Computed values

DFT (r2SCAN) run on amorphous InGaZnO4 of low density (5.24 g/cm³), Ga atom (bonded to 4 O; 3.33 Å from the defect) at an O vacancy holding one H (charge +1; as H on metal; the missing O was bonded to 1 In, 1 Ga and 1 Zn; nearest metals Zn at 1.8 Å, In at 2.0 Å, Ga at 2.8 Å, Zn at 3.0 Å and Zn at 3.3 Å) (remark: such values missed their lab check; a learned potential made the glass; the structure isn't a minimum in HSE06) finished: quadrupole coupling C_Q of ⁷¹Ga = 13.5 MHz, field-gradient asymmetry η = 0.60